Ti8Cd2CuAg [Pmm2] was studied in HISS, where its computed VBM–CBM gap equals 0.00 eV. A (010)-oriented surface of AgZnGaTe3 [Cm] (8.7-Å-thick slab) was studied in AM05, where its computed VBM–CBM gap equals 1.57 eV.